Calculated properties

amorphous SiO2 with 4.1 OH per nm², O atom (in C8H11O2Si; bonded to C and Si) of the adsorbed product of the step O-H* + SiPh(OMe)3 → O-SiPh(OMe)2* + MeOH, coverage 0.69 per nm² by PBEsol ΔSCF on r2SCAN+rVV10 geometries (remark: its lab check passed, but had no case like this; one small patch, and a learned potential made the glass; the surface is metastable, as it has a lower form; the product may have lower forms) -> oxygen 1s ionisation energy referred to the adsorbate-free surface's vacuum level after calibration against a single measured line 538.20 eV, O 1s BE shift from the substrate signal 0.04 eV
monoclinic HfO2 (P21/c), As on Hf's site, charge -2, spin 1/2, about C1 symmetry, nucleus: O with 1 As at 1.86 Å and 2 Hf at 2.02 to 2.16 Å, 1.86 Å from the atom with the most spin by r2SCAN on HSE06 geometries (remark: this charge is never the stable one) -> e²qQ/h for ¹⁷O -3.76 MHz, spin density integrated over the atom's Voronoi cell 0.066 electrons
dissociation of adsorbed CH$_{3}$CHCH into adsorbed CH$_{3}$CCH and H on Ru(0001) by optB88-vdW//rev-vdW-DF2 (remark: not checked against measurements) -> ΔE$_{rxn}$ (species adsorbed separately) -0.43 eV
indium gallium zinc oxide (R3m), Au replacing Zn (AuZn) by DD-RSH-CAM (remark: this method missed its lab check on levels) -> ZPL for capture of a valence-band hole (initial charge state 0) 2.79 eV, reorganization energy for hole capture by the q = 0 defect 1.37 eV, mean phonon energy ħω for hole capture at q = 0 52 meV, lower bound on the electron–phonon coupling strength (Huang–Rhys S) for hole capture at defect charge 0 26.5, crossing-point barrier for nonradiative multiphonon hole capture by the center in charge state 0 0.37 eV, emission maximum assuming radiative hole capture by a center of charge 0 1.42 eV
an isolated pair of neutral Se and Nb atoms, lowest electronic state found by scalar-relativistic r2SCAN -> energy gap between the two lowest electronic configurations found at 1.3 Å 0.33 eV, energy gap between the two lowest electronic configurations found at 1.5 Å 0.84 eV, energy gap between the two lowest electronic configurations found at 1.6 Å 0.72 eV, energy gap between the two lowest electronic configurations found at 1.8 Å 0.75 eV, energy gap between the two lowest electronic configurations found at 2 Å 0.93 eV
4H-SiC (P63mc) with a substitutional As concentration of 3.0×10²¹/cm³ (6.25% of Si lattice sites), neutral dopant in a periodic supercell, quasi-cubic site with 4 C neighbors, undoped r2SCAN lattice parameters, 3m site symmetry, without SOC by r²SCAN (remark: not checked against measurements; another form is close in energy, and other methods may prefer it) -> doping-induced energy shift of the bottom level of the split CB edge manifold -0.151 eV, spectral weight of the lowest level formed by splitting of the conduction band edge E$_{c}$ 83 %, ΔE of the second-lowest split CBM level (doped minus undoped) 0.072 eV, spectral weight of the second-lowest sublevel of the split CBM 11 %
clean Mo(110), reaction MoCl5 → MoCl4* + Cl* at a full inhibitor layer of 2,2,6,6-tetramethyl-3,5-heptanedione (enol) (bound by Hthd → C11H19O2* + ½ H2; 1.3 per nm²), 10 Pa gas pressure, 1.54 nm² cell by transition-state theory on optB88-vdW//r2SCAN+rVV10 (remark: not checked against measurements; an upper limit; its electronic state is in doubt; other bonds change too; with estimated vibrations) -> log10(r$_{net}$ / s⁻¹) per site at 250 °C, competing reactions neglected 4.1, log10(r$_{net}$ / s⁻¹) per site at 400 °C, competing reactions neglected 4.1, log10(r$_{net}$ / s⁻¹) per site at 550 °C, competing reactions neglected 4.0
H-terminated Si(110) except at the reaction site, reaction Si2H6(g) → SiH3* + SiH3* (dissociative adsorption) at two bonded surface atoms (bare Si and bare Si), slab model with a 1.25 nm² lateral cell by rev-vdW-DF2//r2SCAN+rVV10 (remark: not checked against measurements) -> pre-reaction adsorption energy, negative when bound -0.45 eV, reaction energy from separated reactants to product -2.34 eV
gaseous SiCl(OMe)⁻, doublet, anion of: chloro(methoxo)silicon by ωB97X-D3(BJ) -> Hirshfeld charge of the silicon atom -0.26 e, Hirshfeld charge of the chlorine atom -0.39 e, sum of Hirshfeld atomic charges over the OCH3 ligand -0.35 e, unpaired spin population on silicon from Hirshfeld analysis 0.82, unpaired spin population on chlorine from Hirshfeld analysis 0.07, Hirshfeld spin population of the methoxide ligand 0.11
bilayer of H-WSTe (Te-W-S from the bottom) on WSe2 in AbA AbA stacking, stacking listed bottom to top, anions in uppercase, layers strained to a common in-plane lattice constant by r2SCAN+rVV10 (remark: not checked against measurements) -> total energy minus that of the AbA BcB stacking sequence 62.03 meV per unit cell, vertical separation between the closest atomic planes of neighboring layers 4.047 Å, ΔV (top vacuum − bottom vacuum) -1405.0 mV
bare NiAl(110), F atom (bonded to Ti, and to Al of the surface; one of 3 alike) of intact adsorbed TiF4, coverage 1.08 per nm² by r2SCAN on r2SCAN+rVV10 geometries -> F Bader charge (ground state) -0.84 e, Bader charge of F with the core hole (hole charge included) -0.10 e, ΔN$_{Bader}$ of the adsorbate (core-hole state minus ground state, overestimates charge transfer) 0.48, spread of the F 1s initial-state shifts across like atoms (highest minus lowest) 0.30 eV
vacant Si site on the Si-terminated (10-11) facet of TaSi$_{2}$ in the C40 structure, as-cleaved surface cell kept, top atoms shifted to the lowest minimum found by r²SCAN (remark: this method missed its lab check on pure metals' adatoms; its lowest form is 2 × Si vacancy plus Si adatom; a lower path may exist) -> migration energy barrier in the [010] direction 1.30 eV, sum of formation and migration energies for diffusion along [010], stoichiometric composition at 300 °C 1.65 eV, migration barrier along [010] relative to the lowest metastable state on the path 1.09 eV, activation energy for migration across [010] 1.43 eV, Q$_{⊥}$ (E$_{f}$ + E$_{m}$) for diffusion perpendicular to [010], stoichiometric crystal at 300 °C 1.78 eV, diffusion barrier across [010] measured from the lowest-energy metastable state on the pathway 1.22 eV